DFT results

Calculations on MgTi3Ru4 (space group R-3m) (+2% biaxial strain in the (0001) plane, other dimensions held) with HSE yield an electronic density of states near the Fermi level (within about 0.2 eV) of 0.432 states/eV per atom, a strain energy of 16.06 meV atom⁻¹ and an average of the two in-plane principal stresses (tension taken as positive) of 8.739 GPa.
With SCAN, we obtain for ordered Ga0.25In0.5Al0.25N (space group P4/mmm) (on the lattice of ScIn2AlN4) an electronic density of states near the Fermi level (within about 0.2 eV) of 0.109 states/eV per atom.
With rVV10+SOC, we obtain for SrRuAs (space group P4/nmm) an electronic density of states near the Fermi level (within about 0.2 eV) of 0.669 states/eV per atom.
Calculations on TmAgTe2 (space group R-3m) with HSE yield an electronic density of states near the Fermi level (within about 0.2 eV) of 1.176 states/eV per atom, a spin polarisation near the Fermi level of -64.35 % and a highest spin magnetic moment among all atomic sites of 1.391 μB.
Calculations on YSi2 (space group P6/mmm) (+1.12% shear strain between [1-100] and [11-20]) with r²SCAN yield an electronic density of states near the Fermi level (within about 0.2 eV) of 0.552 states/eV per atom and a mean Fermi speed of 7.364 10⁵ m/s.
Calculations on Au4Mn2Li3 (space group C2/m) with GGA-PBEsol yield an electronic density of states near the Fermi level (within about 0.2 eV) of 0.431 states/eV per atom, a spin polarisation near the Fermi level of -34.18 % and a highest spin magnetic moment among all atomic sites of 3.855 μB.
Calculations on Au3Bi (space group I4/mmm) with HSE yield an electronic density of states near the Fermi level (within about 0.2 eV) of 0.325 states/eV per atom and a mean Fermi speed of 9.407 10⁵ m/s.
Calculations on Hf3Rh2PdAl3 (space group P-62m) (-1% biaxial strain in the (0001) plane) with r²SCAN yield an electronic density of states near the Fermi level (within about 0.2 eV) of 0.414 states/eV per atom and an average of the two in-plane principal stresses (tension taken as positive) of -1.368 GPa.
With r2SCAN+rVV10, we obtain for Y4Ru4Ga (space group C2/m) an electronic density of states near the Fermi level (within about 0.2 eV) of 0.741 states/eV per atom.
With BEEF-vdW, we obtain for Sr2RuAgZn6 (space group C2/m) an electronic density of states near the Fermi level (within about 0.2 eV) of 0.461 states/eV per atom.
With SCAN, we obtain for Zr2Ru3CoSi2Ge (space group Amm2) an electronic density of states near the Fermi level (within about 0.2 eV) of 0.534 states/eV per atom.
With GGA-PBEsol, we obtain for HfZr2NiSi4 (space group Pm) an electronic density of states near the Fermi level (within about 0.2 eV) of 0.510 states/eV per atom.
Calculations on La6CoSn2 (space group P-62m) with GGA-PBEsol yield an electronic density of states near the Fermi level (within about 0.2 eV) of 1.266 states/eV per atom, an isotropic shear modulus μ (Hill approximation) of 17.54 GPa, a VRH-averaged elastic modulus E of 47.14 GPa, an elastic tensor component C11 of 75.14 GPa, an elastic tensor component C12 of 40.40 GPa and an elastic tensor component C13 of 39.69 GPa.
Calculations on RhPd3 (space group Pmmn) with r²SCAN yield an electronic density of states near the Fermi level (within about 0.2 eV) of 0.938 states/eV per atom, a spin polarisation near the Fermi level of -73.12 % and a highest spin magnetic moment among all atomic sites of 1.473 μB.
With GGA-PBEsol, we obtain for Sn2CdBi2 (space group I4/mmm) an electronic density of states near the Fermi level (within about 0.2 eV) of 0.522 states/eV per atom.
Calculations on Li3In (space group I4/mmm) with rev-vdW-DF2 yield an electronic density of states near the Fermi level (within about 0.2 eV) of 0.403 states/eV per atom, a mean Fermi speed of 8.445 10⁵ m/s, an isotropic shear modulus μ (Hill approximation) of 15.23 GPa, a VRH-averaged elastic modulus E of 37.93 GPa, a Poisson's ratio (Hill) of 0.246 and a polycrystalline longitudinal sound velocity of 3.858 km/s.
Calculations on La3Pt2N3P2 (space group I4/mmm) (on the lattice of La3Ni2N3P2) with optB88-vdW yield an electronic density of states near the Fermi level (within about 0.2 eV) of 0.348 states/eV per atom.
Calculations on NbNiSi3 (space group Cmmm) (-1.6% uniaxial strain along [001]) with HISS yield an electronic density of states near the Fermi level (within about 0.2 eV) of 0.392 states/eV per atom, a strain energy of 2.758 meV atom⁻¹ and a σ (uniaxial, tension positive) of -3.824 GPa.
With r²SCAN, we obtain for Sc3S4 (space group C2/m) (-2.25% biaxial strain in the (010) plane) an electronic density of states near the Fermi level (within about 0.2 eV) of 0.286 states/eV per atom, a strain energy of 10.88 meV atom⁻¹ and an average of the two in-plane principal stresses (tension taken as positive) of -3.813 GPa.
Calculations on ordered Ba0.5Ca1.5SnSb2 (space group C2) with GGA-PBEsol yield an electronic density of states near the Fermi level (within about 0.2 eV) of 0.378 states/eV per atom.
With GGA-PBEsol, we obtain for TiMoRuIr5 (space group Pmm2) an electronic density of states near the Fermi level (within about 0.2 eV) of 0.545 states/eV per atom.
With GGA-PBEsol, we obtain for Hg4AgCuAl2 (space group R-3m) an electronic density of states near the Fermi level (within about 0.2 eV) of 0.301 states/eV per atom.
With r²SCAN, we obtain for Pt5NiGe3 (space group Amm2) an electronic density of states near the Fermi level (within about 0.2 eV) of 0.264 states/eV per atom.
With TM, we obtain for TiNi3 (space group I4/mmm) an electronic density of states near the Fermi level (within about 0.2 eV) of 0.770 states/eV per atom and a mean Fermi speed of 2.258 10⁵ m/s.
Calculations on Nb2MnFeIr2Al2 (space group P-4m2) (-0.75% biaxial strain in the (001) plane) with PBEsol+SOC yield an electronic density of states near the Fermi level (within about 0.2 eV) of 0.279 states/eV per atom, a highest spin magnetic moment among all atomic sites of 1.170 μB and a maximum absolute local orbital moment of 0.013 μB.
Calculations on Ru7Ni (space group P2/m) (on the lattice of Fe7Ni) with BEEF-vdW yield an electronic density of states near the Fermi level (within about 0.2 eV) of 1.138 states/eV per atom.
Calculations on Co7Sn (space group Fm-3m) (+2.4% uniaxial strain along [110]) with TM yield an electronic density of states near the Fermi level (within about 0.2 eV) of 0.887 states/eV per atom, a spin polarisation near the Fermi level of -61.48 % and a highest spin magnetic moment among all atomic sites of 1.792 μB.
With HSE, we obtain for TiCu5 (space group F-43m) (+1.5% uniaxial strain along [110]) an electronic density of states near the Fermi level (within about 0.2 eV) of 0.489 states/eV per atom, a strain energy of 1.525 meV atom⁻¹ and a σ (uniaxial, tension positive) of 2.494 GPa.
With r2SCAN+SOC, we obtain for Sr2MgAl3 (space group Cm) an electronic density of states near the Fermi level (within about 0.2 eV) of 0.428 states/eV per atom.
Calculations on Hf4InC2Sb (space group P-6m2) (at 7.5 GPa) with r²SCAN (remark: doubtful: the average over energy may be far from the value at the Fermi level itself, and can even change the other way) yield an electronic density of states near the Fermi level (within about 0.2 eV) of 0.312 states/eV per atom.
With MGGAC, we obtain for FeCo4Ni2 (space group R3m) (-1.5% biaxial strain in the (0001) plane) an electronic density of states near the Fermi level (within about 0.2 eV) of 0.784 states/eV per atom, a spin polarisation near the Fermi level of -68.02 % and a highest spin magnetic moment among all atomic sites of 2.724 μB.
Calculations on MgZn3Se2Te2 (space group Cmmm) with LDA yield an electronic density of states near the Fermi level (within about 0.2 eV) of 0.344 states/eV per atom.